According to RPBE, C solute at the Ir Σ5(210)[001] STGB (fcc) (1.21 solutes per nm² of boundary) (remark: the same calculation in r2SCAN missed its lab check) has a segregation energy from its most stable site in bulk Ir (negative if bound) (most stable site) of -1.52 eV.